First-principles data

Q: What does LAK with a full core hole on r²SCAN geometries give for an O atom (neighbours Ga at 1.85 Å (which has 4 O), Zn at 1.99 Å (4 O), In at 2.04 Å (5 O)) in InGaZnO4 in a low-density amorphous state at 4.75 g/cm³ (defect-free quenched configuration #6, spectral broadening 1 eV, measured ZnO peak used as the energy calibration standard) (remark: not checked against measurements; a learned potential made the glass)?
A: The peak cross-section of the O K-edge absorption (1st of 4 peaks) is 1.04 Mb, the peak cross-section of the O K-edge absorption (2nd of 4 peaks) is 0.72 Mb, the peak cross-section of the O K-edge absorption (3rd of 4 peaks) is 0.39 Mb and the peak cross-section of the O K-edge absorption (4th of 4 peaks) is 0.41 Mb.